Calculated properties

the Fe-Pd compound FePd5 (space group Cmmm, No. 65) was studied in r2SCAN meta-GGA, where its net moment equals 0.88 μB/atom.

Cd2MnI6 (cadmium manganese iodide) (space group P-31m, No. 162) was studied in r2SCAN+U+rVV10, where its net moment equals 0.00 μB/atom.

MgNi2F6 (space group P42/mnm) was studied in r2SCAN+U, where its net moment equals 0.00 μB/atom.

LaNiCl (lanthanum nickel chloride) (space group R-3m, No. 166) was studied in r2SCAN+rVV10, where its net moment equals 0.00 μB/atom.